Simulation summary

r2SCAN+U ΔSCF, scaled to measurement gives BaSrSiO4 (P21/c, no. 14) an estimated energy of Ce³⁺'s lowest 4f-5d absorption of 3.55 eV.